Calculated properties

At the GGA-PBE level, the (0001) surface of 4H-Au (P63/mmc) (12.0 Å film) shows an average DOS within approximately ±0.2 eV of the Fermi level of 0.303 states/eV per atom.
According to optB88-vdW, TaWMo₂(110) surface (Fm-3m) (d_slab = 6.7 Å) (remark: doubtful) has an average DOS within approximately ±0.2 eV of the Fermi level of 1.045 states/eV per atom.
At the optB86b-vdW level, WGeSi (I4mm) shows an average DOS within approximately ±0.2 eV of the Fermi level of 0.149 states/eV per atom.
At the GGA-PBE level, a (110)-oriented film of InPbTe₂ (~13 Å thick ({100} of the parent cubic lattice), outermost Pb replaced by Sr) (remark: doubtful) shows an average DOS within approximately ±0.2 eV of the Fermi level of 0.312 states/eV per atom.